{"formula": "SrAg2Zn2", "sg": "I4/mmm", "xc": "r²SCAN", "intraband plasma frequency [eV]": 5.75, "root mean square (RMS) electron velocity on the Fermi surface [×10⁵ m/s]": 7.80, "electrical resistivity times electron MFP [×10⁻¹⁶ Ω m²]": 12.6, "minimum plasma frequency [eV]": 5.24, "maximum plasma frequency [eV]": 5.99, "electrical resistivity times electron mean free path (ρ·λ) for transport along the best axis [×10⁻¹⁶ Ω m²]": 11.3}
{"formula": "Br3 Cl3 Zr2", "sg": "Pm, #6", "xc": "r2SCAN with spin–orbit coupling", "r2SCAN-calculated gap including spin-orbit effects [eV]": 0.34}